Task: estimate the r2SCAN result for Mo (space group Im-3m).
Answer: electronic DOS in a window of about ±0.2 eV centered on the Fermi energy 0.562 states/eV per atom, mean Fermi velocity ⟨v_F⟩ 8.381 10⁵ m/s, G_H 127.8 GPa, Young's modulus E in the Hill approximation 332.0 GPa, second-order elastic constant C11 497.2 GPa and second-order elastic constant C12 164.1 GPa
Measurements on Mo (Im-3m) find a shear modulus of 123 GPa (isotropic-solid value), a Young's modulus of 324 GPa (wire), a C11 of 460 GPa (single crystal, 293 K, ultrasonic) and a C12 of 172 GPa (cubic, single crystal, 298 K, adiabatic).

Task: estimate the MS2 result for elemental ruthenium (Ru).
Answer: electronic DOS in a window of about ±0.2 eV centered on the Fermi energy 0.762 states/eV per atom and mean Fermi velocity ⟨v_F⟩ 6.939 10⁵ m/s

Q: What does LDA give for TiMoS4 (space group P-6m2) (on the lattice of ZrMoS4) (remark: doubtful)?
A: The electronic DOS in a window of about ±0.2 eV centered on the Fermi energy is 0.264 states/eV per atom.

Q: What does AM05 give for C1 Hf1 Mo2 N2 (space group I4/mmm, no. 139)?
A: The electronic DOS in a window of about ±0.2 eV centered on the Fermi energy is 0.570 states/eV per atom.

Q: What does PBEsol give for α′-CoFe?
A: The electronic DOS in a window of about ±0.2 eV centered on the Fermi energy is 0.739 states/eV per atom, the mean Fermi velocity ⟨v_F⟩ is 3.873 10⁵ m/s, the spin polarisation of the electronic states near the Fermi level is -58.12 %, the max. atomic spin moment m_s is 2.763 μB and the relative total energy (Pmm2 phase taken as zero) is -47.84 meV/atom.
Measurements on it find an ordered moment of 2.9 μB (for Fe, ordered alloy, neutron diffraction and magnetometer).

Q: What does vdW-DF-cx give for B2 In1 N5 Sc2 (space group Immm, no. 71)?
A: The electronic DOS in a window of about ±0.2 eV centered on the Fermi energy is 0.105 states/eV per atom.

Task: estimate the PW91 result for Ba1 O2 Pb1 S1 (space group P4/mmm, no. 123) (4.5 GPa) (remark: doubtful).
Answer: electronic DOS in a window of about ±0.2 eV centered on the Fermi energy 0.237 states/eV per atom

Task: estimate the r²SCAN+D4+SOC result for Bi1 Br1 Zn2 (space group R3m, no. 160).
Answer: electronic DOS in a window of about ±0.2 eV centered on the Fermi energy 0.087 states/eV per atom

Task: estimate the MS2 result for hcp aluminium (space group P63/mmc, no. 194).
Answer: electronic DOS in a window of about ±0.2 eV centered on the Fermi energy 0.405 states/eV per atom and mean Fermi velocity ⟨v_F⟩ 15.24 10⁵ m/s

Task: estimate the PBEsol result for Cd1 Se1 Sn1 Te1 (space group P3m1, no. 156).
Answer: electronic DOS in a window of about ±0.2 eV centered on the Fermi energy 0.059 states/eV per atom

Q: What does PBEsol give for Bi1 P1 Pt2 Sr1 (space group I4mm, no. 107)?
A: The electronic DOS in a window of about ±0.2 eV centered on the Fermi energy is 0.502 states/eV per atom.

Task: estimate the PBEsol result for MnP-type platinum monogermanide (space group Pnma, no. 62) (biaxial ε_∥ = -0.5%, (001) plane).
Answer: electronic DOS in a window of about ±0.2 eV centered on the Fermi energy 0.250 states/eV per atom, strain energy per atom 0.607 meV/atom and average in-plane stress (σ_xx + σ_yy)/2 (tensile > 0) -1.177 GPa

Q: What does RPBE give for Cu2 Sc1 (space group I4/mmm, no. 139)?
A: The electronic DOS in a window of about ±0.2 eV centered on the Fermi energy is 0.409 states/eV per atom and the mean Fermi velocity ⟨v_F⟩ is 4.891 10⁵ m/s.

Task: estimate the r2SCAN result for Ta (space group Im-3m).
Answer: electronic DOS in a window of about ±0.2 eV centered on the Fermi energy 1.268 states/eV per atom and mean Fermi velocity ⟨v_F⟩ 6.114 10⁵ m/s

Task: estimate the PBEsol result for BaSrCu2O4 (space group Amm2) (+1.6% uniaxial strain along [100]).
Answer: electronic DOS in a window of about ±0.2 eV centered on the Fermi energy 0.184 states/eV per atom

Q: What does r2SCAN give for Bi1 Cd1 Li1 (space group P4/nmm, no. 129) (at the lattice parameters of MgLiBi)?
A: The electronic DOS in a window of about ±0.2 eV centered on the Fermi energy is 0.255 states/eV per atom.

Task: estimate the LDA result for Hf2TiSe4Te2 (space group P3m1) (on the lattice of Hf2ZrSe4Te2).
Answer: electronic DOS in a window of about ±0.2 eV centered on the Fermi energy 0.337 states/eV per atom

Task: estimate the vdW-DF2 result for Sb2SiO5 (space group Imm2) (on the lattice of Sb2CO5).
Answer: electronic DOS in a window of about ±0.2 eV centered on the Fermi energy 0.056 states/eV per atom

Q: What does PBEsol give for Mo3 Nb3 W1 (space group R3m, no. 160) (biaxial ε_∥ = +2%, (0001) plane)?
A: The electronic DOS in a window of about ±0.2 eV centered on the Fermi energy is 0.795 states/eV per atom, the strain energy per atom is 12.10 meV/atom and the average in-plane stress (σ_xx + σ_yy)/2 (tensile > 0) is 5.991 GPa.

Task: estimate the PBE result for C1 Pb1 Si1 Sn1 (space group R3m, no. 160) (3 GPa).
Answer: electronic DOS in a window of about ±0.2 eV centered on the Fermi energy 0.306 states/eV per atom

Q: What does vdW-DF-cx give for In2B3N3As2 (space group R3m) (at 6 GPa) (remark: doubtful)?
A: The electronic DOS in a window of about ±0.2 eV centered on the Fermi energy is 0.161 states/eV per atom.

Task: estimate the PBE result for Mo2 Ta1 W1 (space group P2/m, no. 10) (biaxial ε_∥ = +2%, (001) plane).
Answer: electronic DOS in a window of about ±0.2 eV centered on the Fermi energy 0.436 states/eV per atom, mean Fermi velocity ⟨v_F⟩ 7.120 10⁵ m/s, strain energy per atom 16.01 meV/atom and average in-plane stress (σ_xx + σ_yy)/2 (tensile > 0) 7.798 GPa

Q: What does PBE give for Fe6CoPt (space group P4/mmm) (-3% uniaxial strain along [110])?
A: The electronic DOS in a window of about ±0.2 eV centered on the Fermi energy is 0.629 states/eV per atom, the spin polarisation of the electronic states near the Fermi level is -46.13 %, the max. atomic spin moment m_s is 2.737 μB, the strain energy per atom is 5.183 meV/atom and the stress along the uniaxial loading direction (positive for tension) is -4.507 GPa.

Q: What does PBEsol give for scandium(II) hydride (ScH2) (space group Fm-3m, no. 225) (at the lattice parameters of LuH2)?
A: The electronic DOS in a window of about ±0.2 eV centered on the Fermi energy is 0.273 states/eV per atom, the mean Fermi velocity ⟨v_F⟩ is 5.055 10⁵ m/s, the isotropically averaged Drude plasma energy is 4.309 eV and the orientation-averaged ρλ product is 13.71 10⁻¹⁶ Ω m².

Q: What does r2SCAN give for V2O5 (space group I4/mmm)?
A: The electronic DOS in a window of about ±0.2 eV centered on the Fermi energy is 0.243 states/eV per atom.

Task: estimate the revTPSS result for Ge1 Si1 W1 (space group I4mm, no. 107).
Answer: electronic DOS in a window of about ±0.2 eV centered on the Fermi energy 0.144 states/eV per atom

Q: What does PBEsol give for YSi2 (space group P6/mmm) (+3% biaxial strain in the (0001) plane)?
A: The electronic DOS in a window of about ±0.2 eV centered on the Fermi energy is 0.569 states/eV per atom, the strain energy per atom is 19.48 meV/atom and the average in-plane stress (σ_xx + σ_yy)/2 (tensile > 0) is 5.398 GPa.

Task: estimate the AM05 result for Cd2 S2 Sn1 Te1 (space group Imm2, no. 44).
Answer: electronic DOS in a window of about ±0.2 eV centered on the Fermi energy 0.168 states/eV per atom

Task: estimate the WC result for HfCoNiSi2 (space group I-4m2) (-2.4% biaxial strain in the (001) plane, other dimensions held).
Answer: electronic DOS in a window of about ±0.2 eV centered on the Fermi energy 0.676 states/eV per atom

Task: estimate the PBE result for Ca6 Sn1 Sr1 (space group P4/mmm, no. 123) (remark: doubtful: the k-mesh, or the interpolation on it, may be too coarse).
Answer: electronic DOS in a window of about ±0.2 eV centered on the Fermi energy 0.850 states/eV per atom

Q: What does PBEsol give for FePd (space group Pm-3m) (remark: not the ground state)?
A: The electronic DOS in a window of about ±0.2 eV centered on the Fermi energy is 1.444 states/eV per atom, the spin polarisation of the electronic states near the Fermi level is -86.26 %, the second-order elastic constant C11 is 128.5 GPa, the second-order elastic constant C12 is 210.2 GPa, the second-order elastic constant C44 is 83.75 GPa and the max. atomic spin moment m_s is 3.033 μB.
In the lab, FePd (CuAuI type, P4/mmm) shows an ordered moment of 2.85 μB (for Fe).

Q: What does PBE give for Al2 C3 Ta5 (space group R-3m, no. 166) (16 GPa)?
A: The electronic DOS in a window of about ±0.2 eV centered on the Fermi energy is 0.166 states/eV per atom.